Calculated properties

graphite(0001) slab, one impact of a neutral 14 eV Ar atom, incidence angle 60° from the surface normal, impact parameters 1.38 and 1.31 Å to two top-layer C atoms, slab at 0 K, depth measured from the topmost host atom, positive inward by r2SCAN molecular dynamics (remark: one trajectory, not a mean) -> r(projectile–nearest atom) at t = 43.9 fs 2.19 Å, r(projectile–nearest atom) at t = 51.4 fs 2.34 Å, r(projectile–nearest atom) at t = 70.5 fs 2.53 Å, r(projectile–nearest atom) at t = 89.8 fs 3.02 Å, r(projectile–nearest atom) at t = 118.5 fs 3.54 Å, r(projectile–nearest atom) at t = 137.7 fs 3.74 Å
diamond cubic elemental silicon (Fd-3m, no. 227), Sb-Cl pair (Sb_Si–Cl_i), total magnetization (μB): 1 for q = +1, 0 for q = 0, metastable minimum for q = 0 by HSE06 (remark: one charge is never the lowest (negative U); the pair isn't bound at some charges; one vibration describes it poorly; such barriers missed their lab check, and real ones can be far lower) -> ΔEb for e⁻ capture (Marcus), initial charge state +1 0.01 eV
clean Cu(111) surface, inhibitor layer of (dimethylamino)dimethyl(octyl)silane (bound by SiMe2(nOct)(NMe2) → SiC12H28N* + ½ H2), 1.48 nm² surface unit cell by optB88-vdW//r2SCAN+rVV10 (remark: r2SCAN+rVV10 missed its lab check on layers' densities and losses) -> reaction energy per added molecule from 0 to 0.7 per nm² -0.91 eV, reaction energy per added molecule from 0.7 to 1.3 per nm² -0.78 eV, reaction energy per added molecule from 1.3 to 2 per nm² 0.23 eV
amorphous In-Ga-Zn oxide (In:Ga:Zn = 1:3:2), Ga atom (bonded to 4 O at 1.82 to 1.89 Å) (the 2nd highest in coupling of 3 such), defect-free, quenched sample 1 by LAK on r2SCAN geometries (remark: such values missed their lab check; a learned potential made the glass) -> ⁷¹Ga NMR quadrupolar coupling parameter C_Q 19.5 MHz
AlH2(CH3) on Al-terminated γ-TiAl(110) by RPBE//rev-vdW-DF2 (remark: the same calculation in rev-vdW-DF2 missed its lab check on binding energies) -> free energy of adsorption with harmonic vibrational contributions at 200 °C and 10 Pa -0.21 eV, free energy of adsorption with harmonic vibrational contributions at 300 °C and 10 Pa 0.05 eV, free energy of adsorption with harmonic vibrational contributions at 400 °C and 10 Pa 0.31 eV
gaseous WF4 by r2SCAN-D4//PBE0-D3(BJ) -> energy of the triplet relative to the singlet 46.2 kJ mol⁻¹
β-trisilicon tetranitride, Nb substitutional on Si, charge state +1, free-carrier scattering neglected, defect concentration 1 × 10²⁰ cm⁻³, directionally averaged by PBEsol (partly with r2SCAN force constants) + T-matrix and Boltzmann transport (remark: the same calculation in r2SCAN missed its lab check on dopants that give free carriers; the defect's scattering is probably a little low; may not be converged in the phonon mesh; this method makes the pure crystal's conductivity far too high) -> phonon heat conductivity at a temperature of 200 K 85.5 W/m·K, phonon heat conductivity at a temperature of 400 K 51.8 W/m·K, phonon heat conductivity at a temperature of 600 K 37.9 W/m·K
a free-standing (010) film of 6 cation layers cut from polar orthorhombic (Pca21) HfO2, polar axis c, 1×2 cell, bare by r2SCAN+rVV10 (remark: not checked against measurements; the k-mesh can miss a band edge) -> energy from the valence band maximum to the vacuum level (average of both surfaces) 7.44 eV, mean electron affinity of the two faces 3.12 eV, theoretical band gap Eg (counting any surface states) 4.31 eV
anatase TiO2 with 1 Ti replaced by Zr in a supercell of 8 formula units, (101) film at +2% biaxial strain, space group P1, the ideal anatase cell's axes by PBEsol (remark: the same calculation in PBEsol on the r2SCAN+rVV10 structure missed its lab check) -> a-axis high-frequency permittivity ε∞ 6.67, high-frequency dielectric constant along b 6.27, c-axis electronic dielectric constant 5.93
amorphous WO3 with 4.1 × 10¹⁴ OH/cm² (model of W native oxide), reaction O-H* + MoO2Cl2 → O-MoO2Cl* + HCl at a full inhibitor layer of acetic acid (bound by AcOH + OH* → C2H3O2* + H2O; 3.4 per nm²), in-plane cell area 1.46 nm², pressure of the gas 10 Pa by transition-state theory on rev-vdW-DF2//r2SCAN+rVV10 (remark: not checked against measurements; an unconfirmed saddle; one patch of a glass that a learned potential made; with estimated vibrations) -> log10 of net reaction events per site per second at 250 °C, disregarding competing reactions -8.6, log10 of net reaction events per site per second at 400 °C, disregarding competing reactions -6.9, log10 of net reaction events per site per second at 550 °C, disregarding competing reactions -5.7
isolated Ag atom on a suspended pristine GaS monolayer by RPBE on r2SCAN+rVV10 geometries (remark: the same calculation in r2SCAN+rVV10 missed its lab check) -> E_ads at the most favorable site, referenced to the isolated atom, positive for binding -0.07 eV, saddle-point energy for permeation relative to the free atom 1.72 eV
EtNH2 adsorbed on bare Ge(100), with buckled dimers (p(2×2)), coverage 0.78 per nm², intact by r2SCAN+rVV10 -> net Bader charge of the adsorbate 0.14 e, adsorbate-induced shift of the vacuum level -0.85 eV
a-InGaZnO4 (cooling rate 270 K/ps), 24 Ga atoms, quenched structure 2, no defects by HSE06 on r2SCAN geometries (remark: such values missed their lab check; a learned potential made the glass) -> average magnitude of the ⁷¹Ga quadrupole coupling constant C_Q over all Ga atoms 16.9 MHz, average absolute ⁷¹Ga NQCC (C_Q) across the 21 sites bonded to 4 O atoms 16.7 MHz, average absolute ⁷¹Ga NQCC (C_Q) across the 3 sites bonded to 5 O atoms 17.9 MHz
the reaction Ni(EtCp)2* → Ni(EtCp)* + (EtCp)* on Ni-terminated δ-Ni2Si(100) (axes b < a < c) by optB88-vdW//rev-vdW-DF2 (remark: this method puts whole depositions too far uphill) -> energy of reaction with all species adsorbed separately -2.36 eV
oxygen vacancy with 2 incorporated hydrogen atoms near the interface of amorphous HfO2 on amorphous InGaZn4O7, 1.0 Å from interface 1 on the amorphous HfO2 side by r²SCAN (remark: one site in one model; shallow levels aren't counted; the passivant doesn't stay bonded at the defect; the defect moves or rebonds away from this site; its depth differs with its charge) -> stable charge state across the a-InGaZn4O7 band gap 4 e
gaseous HfF4(NMe3), name: tetrafluoro(trimethylamine)hafnium by ωB97X-D3(BJ) -> Hirshfeld atomic charge of Hf 0.87 e, Hirshfeld charge on each F atom -0.28 e, Hirshfeld charge on the trimethylamine ligand 0.28 e
elemental rhodium (Rh) (Fm-3m, no. 225), unsupported 0.76-nm-thick nanosheet with (100) faces, made, 4 layers of atoms, upper face decorated with ordered chlorine adatoms (6.9 nm⁻²), J ∥ [011], T = 300 K by RPBE on rescaled r2SCAN geometries (remark: not checked against measurements) -> ballistic-limit G/W 13.7 G₀/nm, ballistic electrical conductance divided by cross-section area 1.38 ×10¹⁵ S/m², conductance per unit cross section relative to bulk in the ballistic limit 0.610, (σ/τ)/(σ/τ)_bulk at equal constant τ 0.364
uncovered, distorted (100) face of TaN in its cubic phase, surface Ta atom (bonded to 4 N, and to N of the adsorbate; 0.5 Å below the adsorbate-free surface's top heavy atom) beside intact adsorbed HfCp(NMe2)3, surface concentration Γ = 0.65 nm⁻² by r2SCAN+rVV10 (remark: the thin slab distorts; the surface is metastable, as it has a lower form; a bond of the surface opens) -> shortest Ta–N bond length 2.21 Å, d_max(Ta–N) 2.29 Å, length of the Ta-N bond to the adsorbed species 2.26 Å
α-quartz silicon(IV) oxide, B-Mg pair (B_Si–Mg_Si), C1-symmetric defect with net charge -1 by PBEsol at r2SCAN's lattice -> mean separation of the defect's boron atom from 3 neighbouring oxygen atoms 1.366 Å
the aqueous cleavage of the Si-O bond of Si(OH)3-OSi(OH)3 (a cluster model of SiO2) by HO2⁻ (keeping its O-O bond), 3 further explicit waters, etchant at 1 mol/L, associative path by PBE0-D3(BJ)/SMD//B3LYP-D4 (remark: this method missed its lab check) -> ΔG of the reactant complex vs. separated reactants (25 °C) -31.7 kJ mol⁻¹, ΔG_TS1 referenced to the separate reactants (Si–O bond making and H transfer, T = 25 °C) 16.2 kJ mol⁻¹, ΔG(INT) vs. separated reactants (adduct, 25 °C) -2.7 kJ mol⁻¹, G_rel(TS2) at 25 °C (Si–O bond rupture, isolated reactants = 0) 32.9 kJ mol⁻¹, ΔG of the product complex vs. separated reactants (25 °C) -2.9 kJ mol⁻¹
Al_Ta in a-TaN, sample mean, one value per site by r²SCAN (remark: not checked against measurements; a learned potential made the glass; some hops don't start from their lowest state; some hops end in hardly any well; sites were chosen for an easy hop of the host's atom) -> hopping barrier to a neighbouring vacant Ta site 0.32 eV
gas-phase dissociative ionization e⁻ + Fe(OH)(Me-amd) → Fe(Me-amd)⁺ + OH + 2 e⁻, Me-amd: N,N'-dimethylacetamidinato by B2GP-PLYP-D3(BJ)//ωB97X-D3(BJ) (remark: not checked against measurements) -> thermochemical onset at 0 K 10.58 eV
palladium monosilicide (PdSi) (Pnma, no. 62), vacancy-mediated Si self-diffusion jump, jump vector (0, -1, 0) in fractional coordinates, jump length 3.45 Å by RPBE + a wind-force scattering model (remark: the same calculation in r2SCAN missed its lab check; its sign is often wrong in transition metals; the jump passes through an intermediate minimum) -> K (= Z*w·ρ, j ∥ jump direction, negative along the electron flow) -150 μΩ-cm
isolated system of one neutral phosphorus atom and one neutral palladium atom, lowest electronic state found, head-on collision, vs. center-of-mass energy by scalar-relativistic CCSD(T) (remark: not checked against measurements) -> distance of closest approach r0 at E = 1 eV 1.674 Å, distance of closest approach r0 at E = 3 eV 1.595 Å, distance of closest approach r0 at E = 10 eV 1.438 Å, distance of closest approach r0 at E = 30 eV 1.237 Å, distance of closest approach r0 at E = 100 eV 1.000 Å, distance of closest approach r0 at E = 300 eV 0.783 Å